Calculated properties

formula & space group & system & functional & result \\
\hline
SrNi2Si2N & Fmmm & - & rVV10 & mean density of states in a window of roughly ±0.4 eV centred on E_F 0.357 states/eV per atom \\
hexagonal titanium diboride & - & - & AM05 & mean density of states in a window of roughly ±0.4 eV centred on E_F 0.137 states/eV per atom \\
monoclinic GaAlCu₄S₆ & Cm, No. 8 & +2.4% equibiaxial strain in (001), other strain components zero & HISS & mean density of states in a window of roughly ±0.4 eV centred on E_F 0.336 states/eV per atom; total energy per atom referenced to zero strain 10.72 meV atom⁻¹; mean biaxial stress (tension positive) 3.766 GPa \\
tetragonal GaCoMnW & I4/mmm, No. 139 & - & SG4 & mean density of states in a window of roughly ±0.4 eV centred on E_F 0.820 states/eV per atom \\
hexagonal V₂ZrHf₃N₆ & P-6m2, No. 187 & in the Hf₃ZrNb₂N₆ lattice & SCAN & mean density of states in a window of roughly ±0.4 eV centred on E_F 0.511 states/eV per atom \\
orthorhombic Ga₅Ni₂La & Immm, No. 71 & - & BLYP & mean density of states in a window of roughly ±0.4 eV centred on E_F 0.426 states/eV per atom \\
Ti7MnGe4 & C2/m & +1.6% biaxial strain in the (001) plane, other dimensions held & DFT-PBEsol & mean density of states in a window of roughly ±0.4 eV centred on E_F 0.755 states/eV per atom; total energy per atom referenced to zero strain 9.042 meV atom⁻¹; mean biaxial stress (tension positive) 5.687 GPa \\
cubic ReO3 & Pm-3m & - & MS1 & mean density of states in a window of roughly ±0.4 eV centred on E_F 0.217 states/eV per atom \\
monoclinic SbN₂SeS & C2/m, No. 12 & - & HSE12s & mean density of states in a window of roughly ±0.4 eV centred on E_F 0.299 states/eV per atom \\
orthorhombic Ga₆AgCuSc₄ & Fmm2, No. 42 & - & DFT-HSE06 & mean density of states in a window of roughly ±0.4 eV centred on E_F 0.424 states/eV per atom \\
Ba6InGaO10 & I-42m & - & DFT-PBEsol & mean density of states in a window of roughly ±0.4 eV centred on E_F 1.051 states/eV per atom; Γ-point frequency of the computational cell's topmost phonon branch 617.9 cm⁻¹ \\
Ti3CoIr2Al6 & Cmmm & at 10 GPa & SCAN & mean density of states in a window of roughly ±0.4 eV centred on E_F 0.566 states/eV per atom \\
tetragonal Al₂Co & P4/mmm, No. 123 & - & DFT-HSE06 & mean density of states in a window of roughly ±0.4 eV centred on E_F 0.274 states/eV per atom; Hill-averaged shear modulus G_H 74.94 GPa; Young's modulus (Voigt–Reuss–Hill average) 190.3 GPa; Γ-point frequency of the computational cell's topmost phonon branch 419.5 cm⁻¹; ν_VRH 0.270; longitudinal wave velocity of the polycrystalline aggregate 7.405 km s⁻¹ \\
rhombohedral Pb₈Ca₃Ba & R32, No. 155 & - & DFT-r2SCAN & mean density of states in a window of roughly ±0.4 eV centred on E_F 0.417 states/eV per atom \\
HfZr3Ga4Sb4 & I4mm & - & HISS & mean density of states in a window of roughly ±0.4 eV centred on E_F 0.502 states/eV per atom \\
monoclinic Al₃Ti₆CN₂ & Cm, No. 8 & - & optB86b-vdW & mean density of states in a window of roughly ±0.4 eV centred on E_F 0.472 states/eV per atom \\
rhombohedral Ti₃ZrSe₈ & R-3m, No. 166 & - & rVV10 & mean density of states in a window of roughly ±0.4 eV centred on E_F 0.311 states/eV per atom; Hill-averaged shear modulus G_H 13.67 GPa; Young's modulus (Voigt–Reuss–Hill average) 36.22 GPa; C11 99.16 GPa; C12 24.67 GPa; C13 13.72 GPa \\
tetragonal VTaSi₂Sb₂ & P4mm, No. 99 & - & DFT-PBEsol & mean density of states in a window of roughly ±0.4 eV centred on E_F 0.292 states/eV per atom \\
orthorhombic Pd₂Mg₅Sr & Immm, No. 71 & - & optPBE-vdW & mean density of states in a window of roughly ±0.4 eV centred on E_F 0.484 states/eV per atom \\
La4ZrPb3O4 & I4mm & - & DFT-r2SCAN & mean density of states in a window of roughly ±0.4 eV centred on E_F 0.345 states/eV per atom \\
tetragonal Nb₃Ta₂HfC₆ & P4mm, No. 99 & - & DFT-HSE06 & mean density of states in a window of roughly ±0.4 eV centred on E_F 0.279 states/eV per atom \\
tetragonal Ga₃In₃Co₄Mn₂ & I4/mmm, No. 139 & - & DFT-PBEsol & mean density of states in a window of roughly ±0.4 eV centred on E_F 0.647 states/eV per atom; DOS spin polarization near E_F -12.09 %; Hill-averaged shear modulus G_H 53.63 GPa; Young's modulus (Voigt–Reuss–Hill average) 142.5 GPa; Γ-point frequency of the computational cell's topmost phonon branch 254.2 cm⁻¹; highest spin moment of any atom 2.783 Bohr magnetons \\
rhombohedral NbTa₃Te₈ & R-3m, No. 166 & - & r2SCAN+D3(BJ) & mean density of states in a window of roughly ±0.4 eV centred on E_F 0.558 states/eV per atom \\
triclinic Zn₂Au₈ScHf & P-1, No. 2 & - & DFT (LDA) & mean density of states in a window of roughly ±0.4 eV centred on E_F 0.326 states/eV per atom \\
orthorhombic Zn₂Au₂Sr & Fmmm, No. 69 & - & BEEF-vdW & mean density of states in a window of roughly ±0.4 eV centred on E_F 0.430 states/eV per atom \\
orthorhombic niobium monocarbide (NbC) & Amm2, No. 38 & - & OFR2 & mean density of states in a window of roughly ±0.4 eV centred on E_F 0.762 states/eV per atom \\
HfTiN2 & R-3m & - & DFT (LDA) & mean density of states in a window of roughly ±0.4 eV centred on E_F 0.392 states/eV per atom \\
Zr3Ir6Fe2Co & C2/m & - & DFT-PBEsol & mean density of states in a window of roughly ±0.4 eV centred on E_F 0.985 states/eV per atom; DOS spin polarization near E_F -22.75 %; Hill-averaged shear modulus G_H 124.6 GPa; Young's modulus (Voigt–Reuss–Hill average) 319.6 GPa; Γ-point frequency of the computational cell's topmost phonon branch 246.7 cm⁻¹; highest spin moment of any atom 2.012 Bohr magnetons \\
orthorhombic CuLa₂ & Pnnm, No. 58 & - & DFT-r2SCAN & mean density of states in a window of roughly ±0.4 eV centred on E_F 1.447 states/eV per atom; isotropically averaged Drude plasma energy 2.550 eV; ⟨ρλ⟩ (orientational average) 19.06 10⁻¹⁶ Ω m² \\
trigonal Mo₂Ti₃Ge₃C₈ & P3m1, No. 156 & - & SCAN & mean density of states in a window of roughly ±0.4 eV centred on E_F 0.312 states/eV per atom \\
trigonal VZr₅C₆ & P-3m1, No. 164 & - & HSEsol & mean density of states in a window of roughly ±0.4 eV centred on E_F 0.194 states/eV per atom \\
orthorhombic Co₅AlTa₂ & C222, No. 21 & - & DFT-PBEsol & mean density of states in a window of roughly ±0.4 eV centred on E_F 1.022 states/eV per atom; DOS spin polarization near E_F -25.79 %; Hill-averaged shear modulus G_H 64.98 GPa; Young's modulus (Voigt–Reuss–Hill average) 178.1 GPa; Γ-point frequency of the computational cell's topmost phonon branch 388.2 cm⁻¹; highest spin moment of any atom 0.793 Bohr magnetons \\